Calculated properties

Formula; Space group; Method; Tuned short-range Fock exchange fraction α [%]; Spread of the Wannier function used for tuning [Å²]
orthorhombic ZnGeN2; Pna21; an optimally tuned hybrid (PBE-based); 22.3; 1.45
tetragonal InSe2Tl; I4/mcm, #140; an optimally tuned hybrid (PBE-based); 26.3; 3.32
Ag2Cs2Te4Zr; C222, #21; an optimally tuned hybrid (PBE-based); 30.1; 3.54
YBO3; Pnma; an optimally tuned hybrid (PBE-based); 33.8; 0.96
Rb2SnTe5; I4/mcm, #140; an optimally tuned hybrid (PBE-based); 33.1; 2.83
Cl2CsKO8; P21/m, #11; an optimally tuned hybrid (PBE-based); 46.2; 2.65
SrP3; C2/m; an optimally tuned hybrid (PBE-based); 18.8; 2.44
AsSe2; C2, #5; an optimally tuned hybrid (PBE-based); 25.8; 2.49
Bi2SrTe4; Pnma, #62; an optimally tuned hybrid (PBE-based); 27.3; 3.73
wurtzite-derived N2SiZn; -; an optimally tuned hybrid (PBE-based); 26.0; 1.36
CdMg2S3; Fdd2, #43; an optimally tuned hybrid (PBE-based); 34.9; 2.40
BrN3Rb2; P4/mbm, #127; an optimally tuned hybrid (PBE-based); 40.9; 2.52
Ag2SiTe4Zn; I-4, #82; an optimally tuned hybrid (PBE-based); 31.9; 3.18
Ca2PbSnTe4; P4/mmm; an optimally tuned hybrid (PBE-based); 31.2; 6.37
alpha-MoNa2O4; -; an optimally tuned hybrid (PBE-based); 24.3; 1.06
AsS2Sb2; C2/m, #12; an optimally tuned hybrid (PBE-based); 21.5; 5.92
AlKTe2; I4/mcm, #140; an optimally tuned hybrid (PBE-based); 38.5; 2.87
CdMgSeTe; R3m, #160; an optimally tuned hybrid (PBE-based); 34.0; 3.36
Ba2O7Sb2; Imma, #74; an optimally tuned hybrid (PBE-based); 26.6; 0.98
Al2SnO5; Cmcm; an optimally tuned hybrid (PBE-based); 32.6; 0.87
BeSe4Zn3; I-42m, #121; an optimally tuned hybrid (PBE-based); 34.9; 2.81
Lu4(Te4O10)(SO4)4; P-1; an optimally tuned hybrid (PBE-based); 28.1; 1.12
Cu2Ga2S3Te; C2, #5; an optimally tuned hybrid (PBE-based); 26.5; 0.83
SrAg2GeS4; I222; an optimally tuned hybrid (PBE-based); 28.0; 2.14
O14SnTi3Y4; R-3m, #166; an optimally tuned hybrid (PBE-based); 22.7; 1.24
α-O6P2Zn; -; an optimally tuned hybrid (PBE-based); 36.3; 0.81
InO4V; I41/amd, #141; an optimally tuned hybrid (PBE-based); 19.8; 1.16
LuO3Y; P3m1, #156; an optimally tuned hybrid (PBE-based); 25.7; 1.20
Al7Ge8SbO28; P1; an optimally tuned hybrid (PBE-based); 33.6; 0.89
AlI3Rb; P21/c, #14; an optimally tuned hybrid (PBE-based); 36.8; 10.11
As2CdSr2; Cmc21, #36; an optimally tuned hybrid (PBE-based); 27.1; 3.54
Ag4CdS7Si2; Cc, #9; an optimally tuned hybrid (PBE-based); 30.6; 2.11